MACE-MPA-0 (machine-learned potential) predicts that ordered ZrSn0.5Ge0.5SiN4 (space group #6) (remark: doubtful: the cell and its end members may not have kept one structure) has a mixing energy relative to Sn3GeSi2N8 and Zr3GeSi2N8 in the Pm structure of 12.14 meV per atom.